Calculated properties

β-silicon nitride, V_N-H_i complex, on the N site with 3 Si neighbours at a mean 1.74 Å, net spin 0 μB at charge 0 and 1 μB at charge -1, in a metastable form at charge 0 by DD-r2SCAN (remark: one charge is never the lowest (negative U); one vibration describes it poorly; from an extrapolated curve; such barriers missed their lab check, and real ones can be far lower) -> height of the crossing point above the initial-state minimum in the configuration coordinate diagram, electron capture at q = 0 0.35 eV
sapphire (aluminum oxide), V_O-V_O complex, net spin 1 μB at charge +3 and 0 μB at charge +2 by hybrid DFT (HSE06) (remark: one charge is never the lowest (negative U); a lower electronic state was found; the pair isn't bound at some charges; such barriers missed their lab check, and real ones can be far lower) -> ΔE_b for hole capture, q = +2 (classical, from potential energy curves along the configuration coordinate) 0.32 eV, Marcus hole-capture barrier, q = +2 0.30 eV
beta-gallium(III) oxide, Os_Ga center, on the Ga site with 6 O neighbours at a mean 2.00 Å, net spin 2 μB at charge +1 and 1 μB at charge 0 by HISS (remark: such barriers missed their lab check, and real ones can be far lower) -> height of the crossing point above the initial-state minimum in the configuration coordinate diagram, electron capture at q = +1 0.09 eV, E_b (Marcus), electron capture, q = +1 0.09 eV
monoclinic hafnia, W_i center, net spin 1 μB at charge +3 and 0 μB at charge +2 by HISS (remark: such barriers missed their lab check, and real ones can be far lower) -> height of the crossing point above the initial-state minimum in the configuration coordinate diagram, electron capture at q = +3 1.08 eV, E_b (Marcus), electron capture, q = +3 0.90 eV